First-principles data

Ba3SrO4 (space group Cmmm), Cl on O's site, site 4h at 0.26 0 0.5, in the growth that favours it most by r2SCAN with HSE06 band edges (remark: further charges may be stable) => formation energy (EF = Eg/2) -0.53 eV
Fe14IrGa (space group Cmmm) by r2SCAN meta-GGA => EFG Vzz (Ir) 15.1 ×10²¹ V/m², iridium electric field gradient (EFG) asymmetry parameter 0.25, modulus of the iridium nuclear quadrupole coupling e²Qq/h 297 MHz, frequency of the uppermost Ir NQR line 150 MHz
amorphous In2O3, interstitial Ag, mean over sites by HSE06 hybrid DFT (remark: this method missed its lab check; a learned potential made the glass; only 2 of 6 sites gave a value) => +3 → +2 charge transition level above the valence band top, atoms fixed in the relaxed structure of charge state +3 1.98 eV, vertical defect level below Ec, charge state +3 to +2 0.02 eV
La6CSb2 (space group Fm-3m) by r2SCAN+rVV10 => enthalpy of formation -0.71 eV/atom
NdAuPb (space group P63/mmc), recoil-free γ-ray resonance absorption by gold-197 by r2SCAN meta-GGA => nuclear quadrupole splitting of Au 2.13 mm/s, EFG Vzz (Au) 20.0 ×10²¹ V/m², gold electric field gradient (EFG) asymmetry parameter 0.00
bcc elemental sodium by rev-vdW-DF2 => vL 3.31 km/s, transverse speed of sound 1.62 km/s, Debye temperature 150 K; vs experimental value: longitudinal speed of sound 3.181 km/s (cubic, 0 K), transverse speed of sound 1620 m/s (at 12 MHz), Debye temperature 158 K (low temperature limit)
NiRh8 (space group I4/mmm) by r2SCAN + spin-orbit coupling => Ni orbital moment for magnetization along [110] 0.050 μ_B
Na2CuAuTe2 (space group P-6m2), recoil-free γ-ray resonance absorption by gold-197 by r2SCAN+rVV10 => nuclear quadrupole splitting of Au 4.20 mm/s, EFG Vzz (Au) 39.6 ×10²¹ V/m², gold electric field gradient (EFG) asymmetry parameter 0.00
Mg2B24C (space group P-4n2), carbon-site vacancy (V_C) by r2SCAN with HSE06 band edges => charge-state transition level (−2/−3) referenced to the VBM 2.73 eV, charge-state transition level (−2/−3) under the CBM 0.67 eV
Ir4Pt (space group Immm) by r2SCAN meta-GGA => EFG Vzz (Pt) 1.54 ×10²¹ V/m², platinum electric field gradient (EFG) asymmetry parameter 0.95
Rb2LiVBr6 (space group C2/m) by r2SCAN + spin-orbit coupling => magnetocrystalline anisotropy coefficient 0.031 MJ/m³, E_MCA 0.057 meV per magnetic atom
TaNbCrMn (space group P4mm) by r2SCAN + spin-orbit coupling => magnetocrystalline anisotropy coefficient -0.049 MJ/m³, E_MCA -0.018 meV per magnetic atom
Cs2HgNbCl6 (space group C2/m) by r2SCAN+rVV10 => EFG Vzz (Hg) -4.96 ×10²¹ V/m², mercury electric field gradient (EFG) asymmetry parameter 0.20, modulus of the mercury nuclear quadrupole coupling e²Qq/h 46.4 MHz, frequency of the uppermost Hg NQR line 23.4 MHz
Ca2CoPt3Ge4 (space group P-4m2) by r2SCAN meta-GGA => EFG Vzz (Co) -2.34 ×10²¹ V/m²
melt-quenched amorphous Te0.61Ge0.3Sn0.09 by r2SCAN with HSE06's shift (remark: a learned potential made the glass; this method failed a lab check: Tauc gap, between like materials) => theoretical band gap energy by the Tauc method 0.316 eV
cadmium(II) sulfide (CdS) (space group R3m) by r2SCAN+rVV10 => root-mean-square displacement of Cd along one axis at 0 K 0.047 Å, root-mean-square displacement of S along one axis at 0 K 0.054 Å